PBEsol on r2SCAN+rVV10 geometries gives a polar Pca2_1 Hf0.5Zr0.5O2(001) slab between the Ti faces of two TiN(111) electrodes shorted together (8 cation planes thick, ordered alloy, rock-salt TiN strained to fit the film, abrupt single-domain model, polarization counted from cubic fluorite, with 1/2 O removed for each outermost cation at its top interface, at the bottom electrode) (remark: the same calculation in r2SCAN+rVV10 missed its lab check; includes any change in the interface's bonding) a ΔφBn on switching P from pointing toward the electrode to pointing away from it of 0.50 eV.
scalar-relativistic PBE0 predicts that a pair of neutral La and Pb atoms in vacuum (lowest electronic state found, relative to the separate atoms) (remark: not checked against measurements) has an interatomic potential at 0.4 Å of 9607.4 eV, an interatomic potential at 0.45 Å of 6762.4 eV, an interatomic potential at 0.5 Å of 4912.5 eV, an interatomic potential at 0.6 Å of 2706.4 eV, an interatomic potential at 0.7 Å of 1569.5 eV and an interatomic potential at 0.8 Å of 959.7 eV.
LAK on r2SCAN geometries predicts that a Ga atom (bonded to 4 O; 3.93 Å from the defect) at interstitial H (charge -1; as a hydroxyl; nearest metals Zn at 2.5 Å, Ga at 2.5 Å, Ga at 2.6 Å, Zn at 2.9 Å and Ga at 3.1 Å) in non-crystalline In–Ga–Zn oxide with [In]:[Ga]:[Zn] = 1:2:1 (remark: such values missed their lab check; a learned potential made the glass; it may ionize in a larger cell; metals trap two of the electrons, and in HSE06 such forms are almost never as stable as charge +1; includes a lasting rearrangement of the glass) has a quadrupole interaction constant C_Q of the ⁷¹Ga nucleus of 18.4 MHz.
HSE06 hybrid DFT predicts that C on O's site next to C on O's site in α-Al2O3 in R-3c (in its lowest form at each charge) (remark: the supercell may bias an open shell's anisotropy; not checked against measurements) has a P_min (q = 0), lowest principal value of the elastic dipole tensor Pij (P > 0 for expansion) of 1.5 eV, an intermediate principal elastic dipole component, charge 0 (sign convention: positive = expansive) of 19.5 eV and a P1 in the 0 charge state (elastic dipole principal values ordered P1 ≥ P2 ≥ P3, positive for dilatation of the crystal) of 22.2 eV.
r2SCAN+rVV10 predicts that h-BN-like AlN with 6.25% Si and 2.08% compensating vacancies on the cation sublattice, constrained to be planar (clamped to the wurtzite phase's (0001) plane at +3% biaxial strain, one quasi-random Al44Si3N48 cell) (remark: not checked against measurements) has a relative energy with respect to the wurtzite film of 206.4 meV per formula unit.
HSE06 hybrid DFT gives ferroelectric orthorhombic ZrO2 (space group Pca21) with 1.56% of the anion sites occupied by N and 1.56% by H (stress-free, Zr32O62NH cell) (remark: not checked against measurements) an a-axis lattice constant of 5.264 angstrom, a b lattice parameter of 5.058 angstrom and a c-axis length of 5.089 angstrom.
DFT-LDA predicts that BaTiO3 in the perovskite structure with 1 Nd and 1 Al substituting for Ba and Ti, respectively, per 8 f.u. (one quasi-random cell, stress-free, space group R3m, pseudocubic axes a ≤ b ≤ c, single domain at 0 K and fixed strain) (remark: the same calculation in r2SCAN+rVV10 missed its lab check; the cell is polar, so this may be a frozen ferroelectric's response) has a Tr(ε_static)/3 of 152, a static εr (E ∥ a) of 152, a zero-frequency dielectric constant for E ∥ b of 152 and a static permittivity parallel to the c axis of 152.
G0W0@ωB97X-D3(BJ)//ωB97X-D3(BJ) predicts that gaseous SnH(OH)3 (name: hydridotrihydroxotin) (remark: not checked against measurements) has a binding energy of occupied level 2, counted from the highest, with levels of like energy grouped of 11.8 eV, a binding energy of occupied level 3, counted from the highest, with levels of like energy grouped of 12.7 eV, a binding energy of occupied level 4, counted from the highest, with levels of like energy grouped of 13.8 eV, a binding energy of occupied level 5, counted from the highest, with levels of like energy grouped of 14.4 eV, a binding energy of occupied level 6, counted from the highest, with levels of like energy grouped of 16.7 eV and a binding energy of occupied level 7, counted from the highest, with levels of like energy grouped of 18.5 eV.
r2SCAN meta-GGA gives a Zn atom (bonded to 4 O; 2.51 Å from the defect) at interstitial H (charge -1; as a hydroxyl; nearest metals Zn at 2.3 Å, In at 2.5 Å, Zn at 2.5 Å, In at 2.7 Å and In at 3.0 Å) in non-crystalline In–Ga–Zn oxide with [In]:[Ga]:[Zn] = 3:1:1 (remark: such values missed their lab check; a learned potential made the glass; metals trap two of the electrons, and in HSE06 such forms are almost never as stable as charge +1) a ⁶⁷Zn C_Q of -29.7 MHz and an electric field gradient asymmetry parameter of 0.64.
HSE06 on r2SCAN geometries gives an In atom (neighbours O at 2.08, 2.13, 2.21, 2.30 and 2.30 Å; H at 2.09 Å; nearest metal Zn at 3.16 Å; 2.07 Å from the defect) at an O vacancy holding two H (charge 0; as two H on metals; the missing O was bonded to 4 In; nearest metals In at 2.1 Å, In at 2.2 Å, In at 2.5 Å, In at 2.5 Å and Ga at 3.6 Å) in non-crystalline In–Ga–Zn oxide with [In]:[Ga]:[Zn] = 3:1:2 (remark: such values missed their lab check, which had only other elements; a learned potential made the glass) a C_Q(¹¹⁵In) of 236 MHz and an electric field gradient asymmetry parameter of 0.69.
r2SCAN ΔSCF on r2SCAN+rVV10 geometries predicts that a C atom (in C2H6N; bonded to 3 H and N; one of 2 alike) of the adsorbed product of the step Ti(NMe2)4 → Ti(NMe2)3* + NMe2* on clean Co(0001) surface (coverage 1.19 per nm²) (remark: not checked against measurements; the product may have lower forms) has a core-level C 1s binding-energy shift (relative to C bonded to 3 H and N in gaseous Ti(NMe2)4, a mean over 8 such atoms, after adding the adsorbate-free surface's work function) of -0.72 eV, an initial-state part of the C 1s shift (relative to C bonded to 3 H and N in gaseous Ti(NMe2)4, a mean over 8 such atoms, after adding the adsorbate-free surface's work function) of 1.52 eV and a final-state (screening) part of the C 1s shift (relative to C bonded to 3 H and N in gaseous Ti(NMe2)4, a mean over 8 such atoms, after adding the adsorbate-free surface's work function) of -2.24 eV.
binary-encounter-Bethe (BEB) theory on G0W0 levels//ωB97X-D3(BJ) predicts that gaseous SnH2(NMe2) (name: (dimethylamido)dihydridotin) (remark: this method missed its lab check) has a σ_max (total electron-impact ionization) of 14.0 Å².
rev-vdW-DF2 gives the CCCHC(O)CO/Rh(100) adsorption system (remark: this method missed its lab check) an E_form (ref. CH4(g), H2O(g), H2(g)) of 6.40 eV.
HSE06 on r2SCAN geometries predicts that an In atom (neighbours O at 2.06, 2.13, 2.14 and 2.32 Å; H at 1.95 Å; nearest metal In at 3.33 Å; 1.95 Å from the defect) at interstitial H (charge -1; as H on metal; nearest metals In at 2.0 Å, In at 2.1 Å, In at 2.1 Å, In at 2.4 Å and In at 4.0 Å) in amorphous indium-gallium oxide (3:1 In:Ga) (remark: such values missed their lab check, which had only other elements; a learned potential made the glass; usually not the lowest form at this charge; the sign means little, as η is near 1) has a C_Q(¹¹⁵In) of -367 MHz and an electric field gradient asymmetry parameter of 0.89.
RPBE predicts that W_Si substitutional defect at the coincidence-site interface of tetragonal-phase MoSi2(110) and Ti-terminated TiN(111) (one solute atom per 0.71 nm², matched at 4:9 surface cells, rotated by 0.1°, TiN strained by 0.9% and 0.6%) (remark: the same calculation in r2SCAN missed its lab check; an idealized interface, with no sites tried inside the TiN; the conductor would break within itself first) has a Rice-Wang change in work of separation per solute atom, solute on the TiN fracture surface (negative if embrittling) of 2.10 eV.
DFT (PBEsol) predicts that adsorbed atomic N on the (100) surface of TiN in Fm-3m (unreconstructed, with the step along [010], on the vicinal (501) surface with terraces 10.5 Å wide, one N per 8.4 Å of step, with N in the terrace's middle, bonded to 1 N of the terrace and 2 Ti of the terrace) (remark: converged only to about 0.04 eV) has a work-function shift Δφ with respect to the clean surface of 0.42 eV.
r2SCAN meta-GGA predicts that H_i-Zn_Ga in CuAu-I ordered In0.5Ga0.5As in P-4m2 (In and Ga in alternate (001) planes (the real alloy is mostly random), charge 0) (remark: such values missed their lab check, which had only other elements; one k-point can split like atoms by about 0.3 eV) has an initial-state ΔBE(Ga 2p) vs. defect-free crystal (single atom at r = 3.9 Å from defect center) of -0.05 eV, a mean initial-state In 3d binding energy shift of 2 atoms at 4.0 Å from the defect centre, relative to the pristine crystal of 0.07 eV, a mean initial-state In 3d binding energy shift of 2 atoms at 4.3 Å from the defect centre, relative to the pristine crystal of -0.03 eV, a mean initial-state In 3d binding energy shift of 2 atoms at 4.5 Å from the defect centre, relative to the pristine crystal of -0.05 eV and an initial-state ΔBE(Ga 2p) vs. defect-free crystal (single atom at r = 4.6 Å from defect center) of -0.12 eV.
PBEsol on r2SCAN geometries gives an added Ta atom in a-Si2N2O (charge 0, mean over cells) (remark: not checked against measurements; a learned potential made the glass; a lower path may be missing; a saddle is unconfirmed; the guest binds to a flaw of the glass in some cells) an Em for migration 10 Å away from the lowest-energy site of 4.94 eV.
HSE06 on r2SCAN geometries predicts that an O atom (bonded to 1 In, 2 Ga and 1 Zn at 1.87 to 2.32 Å) in non-crystalline In–Ga–Zn oxide with [In]:[Ga]:[Zn] = 2:3:1 (defect-free, quenched sample 3) (remark: such values missed their lab check; a learned potential made the glass) has a ¹⁷O quadrupole coupling C_Q (eQV_zz/h) of 2.71 MHz.
LC-ωPBE-D3(BJ)/SMD//B3LYP-D4 predicts that Si–O bond cleavage in SiH2(GeH3)-OH (a cluster model of SiGe) by F⁻ in aqueous solution (3 further explicit waters, etchant at 1 mol/L, associative path) (remark: this method missed its lab check; the change with temperature is unreliable; rough, as its top isn't a saddle) has a decadic logarithm of the Eyring–Polanyi rate per bond in s⁻¹ at 80 °C with etchant at 1 mol dm⁻³ of -1.5.
harmonic transition-state theory on RPBE//rev-vdW-DF2 gives the reaction SiH3N(CH3)2* → SiH2N(CH3)2* + H* on Si-terminated Mo3Si(110) precovered with 5.9 I per nm² (1.35 nm² cell) (remark: the layer rearranges into a higher form than its reference, and a lower one may exist; getting through the layer probably has a higher barrier; may be too fast, as any rise to the separated fragments isn't counted; the reactant is unbound in this method, so this means little) a log10 of the forward rate coefficient in s⁻¹ at 200 °C of -14.2, a log10 of the forward rate coefficient in s⁻¹ at 300 °C of -10.2 and a log10 of the forward rate coefficient in s⁻¹ at 400 °C of -7.4.
DD-r2SCAN gives C on O's site next to Sc on Hf's site in HfO2 in Pca21 (in its lowest form at each charge) (remark: the supercell may bias an open shell's anisotropy; not checked against measurements) a slope of defect formation energy vs. (001) biaxial tensile strain, charge state +2, Fermi level at VBM of -102 meV/% and a formation energy change per unit tensile strain under [100] uniaxial stress, q = +2, EF at the valence band maximum of -17 meV/%.
harmonic transition-state theory on r2SCAN+rVV10//rev-vdW-DF2 gives the reaction Al(C2H5)(Cp)* → Al(Cp)* + C2H5* on Al-terminated Ni2Al3(10-11) (remark: the same calculation in rev-vdW-DF2 missed its lab check on barriers; the barrier may be far too high, as the path may not begin at the reactant's lowest pose) a log10 of the reverse reaction rate per site in s⁻¹ at unit coverages and 300 °C of 5.0.
r2SCAN+rVV10 predicts that vacancy-compensated Y-doped Pca2₁ HfO2, Y on 12.5% of cation sites and vacancies on 3.12% of O sites ((001) film at 0% biaxial strain, one quasi-random Hf28Y4O62 cell, uniform polarization reversal with oxygen crossing the cation planes, through Pbcm) has a volume per cation site at the transition state of 33.43 Å3 and a calculated band gap (at the transition state) of 3.78 eV.
ωB97M-V/C-PCM//B3LYP-D4 with no outer waters and a literature proton hydration energy gives the cathodic half-reaction [WO2F2(OH)2]²⁻ + e⁻ → [WO2F2(OH)2]³⁻ in aqueous medium (remark: the same calculation in ωB97M-V/SMD missed its lab check) a standard reduction potential vs. SHE of -2.54 V.
G0W0@ωB97X-D3(BJ)//ωB97X-D3(BJ) gives gaseous GaMe(nBu) (name: butyl(methyl)gallium) (remark: not checked against measurements) a binding energy of occupied level 13, counted from the highest, with levels of like energy grouped of 21.7 eV, a binding energy of occupied level 14, counted from the highest, with levels of like energy grouped of 23.0 eV, a binding energy of occupied level 15, counted from the highest, with levels of like energy grouped of 25.3 eV and a binding energy of occupied level 16, counted from the highest, with levels of like energy grouped of 25.3 eV.
LAK on r2SCAN geometries gives Cl-doped GaN (P63mc, 1.39% of N sites substituted, 6.1×10²⁰ cm⁻³) (periodic array of neutral dopants, at the undoped r2SCAN lattice, no spin-orbit coupling) (remark: not checked against measurements) a dopant scattering strength for electrons 0.65 eV from the band edge at scattering vector 0.40 Å⁻¹, as rms matrix element times cell volume of 160 eV Å³.
HISS predicts that interstitial O near the interface of amorphous Al2O3 on amorphous SiO2 (5.5 Å into the amorphous Al2O3 from interface 2, bonded to 1 O at charge +2, bonded to 2 Al at charge -2) (remark: one site in one model; includes a wider rearrangement of the stack; not converged with the cell's size; the same calculation in HSE06 missed its lab check) has an ε(+1/0) − E_VBM, a-Al2O3 of 2.23 eV.
rev-vdW-DF2 gives the surface reaction CH2CCHCC* → CH2CCH* + C2* on η2 CuAl(001) (Al/Cu termination, b < c < a setting) (remark: this method missed its lab check; the surface itself rearranges) an activation barrier relative to the adsorbed reactant of 1.75 eV.
r2SCAN meta-GGA gives a suspended (100)-oriented film, 0.21 nm in thickness, of tungsten nitride (W2N) in I41/amd (1 atomic layer, 300 K, current along [001]) (remark: not checked against measurements; magnetic here, unlike the bulk, perhaps spuriously) a width-normalized ballistic conductance of 3.04 G₀/nm, a ballistic conductance normalised to cross-sectional area of 1.10 ×10¹⁵ S/m², a per-area ballistic conductance ratio (G/A)/(G/A)_bulk of 1.52, a (σ/τ)/(σ/τ)_bulk at equal constant τ of 1.49 and a max(Gup, G_down)/G_total in the ballistic limit of 50 %.
LAK on r2SCAN geometries predicts that an In atom (bonded to 5 O; 2.76 Å from the defect) at an O vacancy holding two H (charge +2; as one H on metal and a hydroxyl; the missing O was bonded to 3 In and 1 Zn; nearest metals Zn at 1.8 Å, In at 2.2 Å, In at 2.3 Å, In at 2.8 Å and In at 3.0 Å) in amorphous indium-zinc oxide (1:1 In:Zn) (remark: such values missed their lab check, which had only other elements; a learned potential made the glass) has a C_Q(¹¹⁵In) of 207 MHz.
HSE06 hybrid DFT predicts that Cr_Al in ordered In0.25Al0.75P in P-43m (an ordered alloy, with the pure elements as reservoirs) (remark: a hybrid suits this metal reservoir poorly; not checked against measurements) has an energy of defect formation with the Fermi level at the gap centre of 1.73 eV, an equilibrium charge state for a mid-gap Fermi level of 0.00 e, a formation energy in the +1 charge state with the Fermi level at the valence band maximum of 1.45 eV, a formation energy in the 0 charge state with the Fermi level at the valence band maximum of 1.73 eV, a formation energy in the -1 charge state with the Fermi level at the valence band maximum of 3.00 eV and a formation energy in the -2 charge state with the Fermi level at the valence band maximum of 5.39 eV.